Calculated properties

When a (11-20)-oriented Ir3Se8 surface (R-3) (IrSe2 termination above Se and, on the other side, Se termination above Se and Ir2Se2) is calculated with r2SCAN meta-GGA, the mean surface energy is 0.81 J/m² and the mean tensile surface stress averaged over directions is 0.7 N/m.